Computed values

IrLa$_4$Se$_2$S (P2/m) / r²SCAN+rVV10 / interband imaginary permittivity ε″ at 0.5 eV: 33 / interband imaginary permittivity ε″ at 0.75 eV: 18 / interband imaginary permittivity ε″ at 1 eV: 8.8 / interband imaginary permittivity ε″ at 1.25 eV: 5.7 / interband imaginary permittivity ε″ at 1.5 eV: 4.9 / interband imaginary permittivity ε″ at 2 eV: 3.3
LiCu2Si (Fm-3m) / r2SCAN meta-GGA / interband imaginary permittivity ε″ at 3 eV: 18 / interband imaginary permittivity ε″ at 5 eV: 6.1